Computed values

* rhombohedral WNb2HfC3 in R3m, #160: PET-OMat-S (machine-learned potential) arithmetic mean of the Voigt and Reuss shear moduli 82.73 GPa, Hill Young's modulus EH 223.9 GPa, elastic constant C11 457.1 GPa, elastic constant C12 141.8 GPa, elastic constant C13 162.4 GPa, elastic constant C33 441.4 GPa
* cubic Pd3Ir in Pm-3m, #221: SOGGA arithmetic mean of the Voigt and Reuss shear moduli 103.2 GPa, Hill Young's modulus EH 273.4 GPa, elastic constant C11 348.1 GPa, elastic constant C12 216.8 GPa, elastic constant C44 139.7 GPa, Poisson's ratio (Voigt–Reuss–Hill average) 0.325